Crystal & Space group & Theory & r²SCAN bandgap excluding SOC [eV] \\
\hline
CaAgAs & Pnma & r2SCAN meta-GGA & 0.21 \\